DFT results

crystal  case  functional  remark  result
clean W(110)  ordered monolayer of the phosphonic acid C12H11O3P (R-PO(OH)2 → RPO3H* + ½ H2, R = biphenyl-4-yl), molecules packed at 4.04 per nm², 2 to a cell  rev-vdW-DF2  -  mean number of surface anchoring bonds 3 per molecule; mean bonding distance between oxygen in the molecule and tungsten in the surface 2.27 Å
bare Ru(0001)  ordered monolayer of the phosphonic acid C2H7O3P (R-PO(OH)2 → RPO3H* + ½ H2, R = ethyl), 4.54 molecules per nm², 2 per cell  rev-vdW-DF2  -  mean number of surface anchoring bonds 3 per molecule; mean bonding distance between oxygen in the molecule and ruthenium in the surface 2.23 Å
adsorbate-free monoclinic WO3(001) surface  ordered monolayer of the phosphonic acid C12H11O3P (R-PO(OH)2 → RPO3H* + H*, R = biphenyl-4-yl, H* on a surface anion), molecules packed at 3.69 per nm², 2 to a cell  rev-vdW-DF2  protons moved, so the layer isn't quite the equation's product  mean number of surface anchoring bonds 1 per molecule; mean bonding distance between oxygen in the molecule and tungsten in the surface 2.20 Å
bare Cu(100)  ordered monolayer of the thiol C6H6S (R-SH → RS* + ½ H2, R = phenyl), 5.26 molecules per nm², 2 per cell  rev-vdW-DF2  without the metal adatoms that real thiolates bind  mean number of surface anchoring bonds 4 per molecule; mean bonding distance between sulfur in the molecule and copper in the surface 2.35 Å
bare Ni(111)  ordered monolayer of the thiol C2H6S (R-SH → RS* + ½ H2, R = ethyl), 3.85 molecules per nm², 1 per cell  rev-vdW-DF2  -  mean number of surface anchoring bonds 3 per molecule; mean bonding distance between sulfur in the molecule and nickel in the surface 2.19 Å
α-quartz SiO2(0001) with a surface concentration of geminal silanols of 9.7 × 10¹⁴ cm⁻²  ordered monolayer of the silanetriol C2H8O3Si (O-H* + R-Si(OH)3 → O-Si(OH)2R* + H2O, R = ethyl), molecules packed at 4.87 per nm², 1 to a cell  rev-vdW-DF2  the silanes aren't cross-linked  mean number of surface anchoring bonds 1 per molecule; adsorbate–surface Si–O bond length 1.67 Å
bare Cu2O(111)  ordered monolayer of the phosphonic acid C6H7O3P (R-PO(OH)2 → RPO3H* + H*, R = phenyl, H* on a surface anion), 4.84 molecules per nm², 3 per cell  rev-vdW-DF2  a non-stoichiometric surface may be more stable; not every molecule is bonded to the surface; protons moved, so the layer isn't quite the equation's product; includes a rearrangement of the surface  mean number of surface anchoring bonds 0.67 per molecule; mean bonding distance between oxygen in the molecule and copper in the surface 1.89 Å
clean (101) facet of anatase-phase TiO2  ordered monolayer of the carboxylic acid C7H6O2 (R-COOH → RCOO* + H*, R = phenyl, H* on a surface anion), molecules packed at 5.17 per nm², 2 to a cell  rev-vdW-DF2  protons moved, so the layer isn't quite the equation's product  mean number of surface anchoring bonds 1 per molecule; mean bonding distance between oxygen in the molecule and titanium in the surface 2.09 Å
adsorbate-free monoclinic HfO2(-111) surface  ordered monolayer of the phosphonic acid C2H7O3P (R-PO(OH)2 → RPO3H* + H*, R = ethyl, H* on a surface anion), molecules packed at 2.29 per nm², 1 to a cell  rev-vdW-DF2  protons moved, so the layer isn't quite the equation's product  mean number of surface anchoring bonds 3 per molecule; mean bonding distance between oxygen in the molecule and hafnium in the surface 2.16 Å
hydroxylated α-Al2O3(0001), with 15.3 bridging OH per nm²  ordered monolayer of the silanetriol C12H12O3Si (O-H* + R-Si(OH)3 → O-Si(OH)2R* + H2O, R = biphenyl-4-yl), 3.41 molecules per nm², 2 per cell  rev-vdW-DF2  the silanes aren't cross-linked  mean number of surface anchoring bonds 1 per molecule; mean bonding distance between silicon in the molecule and oxygen in the surface 1.65 Å
pristine TiN(100)  ordered monolayer of the phosphonic acid C2H7O3P (R-PO(OH)2 → RPO3H* + ½ H2, R = ethyl), molecules packed at 3.74 per nm², 1 to a cell  rev-vdW-DF2  -  mean number of surface anchoring bonds 2 per molecule; mean bonding distance between oxygen in the molecule and titanium in the surface 2.08 Å
clean Co(0001)  ordered monolayer of the amine C6H7N (R-NH2 → RNH2*, R = phenyl), molecules packed at 4.76 per nm², 2 to a cell  rev-vdW-DF2  -  mean number of surface anchoring bonds 1 per molecule; mean bonding distance between nitrogen in the molecule and cobalt in the surface 2.20 Å
H/Si(111) (1 ML, on-top sites)  ordered monolayer of the alkene C4H8 (Si-H* + R-CH=CH2 → Si-CH2CH2R*, R = ethyl), molecules packed at 5.21 per nm², 2 to a cell  rev-vdW-DF2  -  mean number of surface anchoring bonds 1 per molecule; mean bonding distance between carbon in the molecule and silicon in the surface 1.92 Å